First-principles data

Ca2SnO4 in Pbam, no. 55 was studied in r2SCAN meta-GGA, where its valence band edge slope dE_v/dT at 300 K with fixed lattice parameters equals 0.45 meV/K, its ZPR_v at fixed lattice constants equals 303 meV and its VB edge energy shift ΔE_v at 300 K excluding lattice expansion equals 374 meV.